When the (11-20) surface of Mg3ZnO4 [R-3m] (7.5 Å film) is calculated with MACE-MPA-0+D3(BJ) (machine-learned potential), the specific surface energy is 2.38 J m-2.
When the (11-20) facet of wurtzite CdS (film thickness 6.3 Å) is calculated with DFT (PBE), the specific surface energy is 0.34 J m-2.
When the (001) facet of NaCl-type SnSb (film thickness 12.2 Å) is calculated with SevenNet-l3i5 (machine-learned potential), the specific surface energy is 0.16 J m-2.
We ran DFT (PBE) on the (110) surface of SnPbS2 [P4/mmm] (14.6 Å film) (remark: doubtful: it includes the strain energy of another functional's geometry) and found that its specific surface energy is 0.20 J m-2.